{"compound": "rhombohedral Bi1 S2 Ti1", "space_group": "R-3m, #166", "method": "r2SCAN, for the best-conducting or the mean polarisation", "remark": "above a zero of ε1 at 3.42 eV that is too damped to count", "lowest plasmon energy (best-conducting or mean polarization) [eV]": 7.52}
{"compound": "tetragonal Br4 Na2 Sb1", "space_group": "I4/mmm, #139", "system": "wavelength: 633, thickness: 10", "method": "PBE, for the best-conducting or the mean polarisation", "lowest plasmon energy (best-conducting or mean polarization) [eV]": 2.31}
{"compound": "hexagonal Ag2 Ba1", "space_group": "P6/mmm, #191", "method": "r2SCAN, for the best-conducting or the mean polarisation", "lowest plasmon energy (best-conducting or mean polarization) [eV]": 7.52}
{"compound": "Rb3C6H2", "space_group": "R-3m", "method": "r2SCAN+rVV10, for the best-conducting or the mean polarisation", "lowest plasmon energy (best-conducting or mean polarization) [eV]": 2.20}
{"compound": "tetragonal Li1 Rh1 Sn4", "space_group": "I4/mcm, #140", "method": "r2SCAN, for the best-conducting or the mean polarisation", "lowest plasmon energy (best-conducting or mean polarization) [eV]": 14.49}
{"compound": "cubic Ir1 Li2 Mg1", "space_group": "P-43m, #215", "method": "r2SCAN, for the best-conducting or the mean polarisation", "remark": "above a zero of ε1 at 0.84 eV that is too damped to count", "lowest plasmon energy (best-conducting or mean polarization) [eV]": 6.70}
{"compound": "cubic As2 Cu1", "space_group": "Pa-3, #205", "method": "r2SCAN, for the best-conducting or the mean polarisation", "lowest plasmon energy (best-conducting or mean polarization) [eV]": 19.69}
{"compound": "cubic Ac1 B6", "space_group": "Im-3m, #229", "method": "r2SCAN, for the best-conducting or the mean polarisation", "lowest plasmon energy (best-conducting or mean polarization) [eV]": 3.15}
{"compound": "orthorhombic Br2 F1 Pd1", "space_group": "Immm, #71", "method": "r2SCAN+rVV10, for the best-conducting or the mean polarisation", "lowest plasmon energy (best-conducting or mean polarization) [eV]": 3.30}
{"compound": "tetragonal Cu3 Ga1 S4", "space_group": "I-42m, #121", "method": "r2SCAN, for the best-conducting or the mean polarisation", "lowest plasmon energy (best-conducting or mean polarization) [eV]": 1.94}
{"compound": "tetragonal Ga2 K1 Sn2", "space_group": "I4/mmm, #139", "method": "r2SCAN, for the best-conducting or the mean polarisation", "remark": "above a zero of ε1 at 2.08 eV that is too damped to count", "lowest plasmon energy (best-conducting or mean polarization) [eV]": 11.95}
{"compound": "tetragonal F2 O4 Ti3", "space_group": "P4/mmm, #123", "system": "wavelength: 633, thickness: 10", "method": "PBEsol, for the best-conducting or the mean polarisation", "lowest plasmon energy (best-conducting or mean polarization) [eV]": 2.28}
{"compound": "NaCuSb", "space_group": "F-43m", "method": "r2SCAN, for the best-conducting or the mean polarisation", "lowest plasmon energy (best-conducting or mean polarization) [eV]": 2.29}
{"compound": "cubic Ni1 Sc1", "space_group": "Pm-3m, #221", "system": "wavelength: 800, thickness: 10", "method": "PBE, for the best-conducting or the mean polarisation", "lowest plasmon energy (best-conducting or mean polarization) [eV]": 12.72}
{"compound": "cubic Li1 Pt2 Zn1", "space_group": "Fm-3m, #225", "method": "r2SCAN, for the best-conducting or the mean polarisation", "lowest plasmon energy (best-conducting or mean polarization) [eV]": 17.66}